Calculated properties

| Crystal | Space group | Method | Result |
|---|---|---|---|
| Ba39RuO40 | P4/m | r²SCAN | bulk modulus 73 GPa |
| CuMg2AlTe4 | I-42m | r2SCAN+rVV10 | shear modulus 18 GPa; Young's modulus 47 GPa |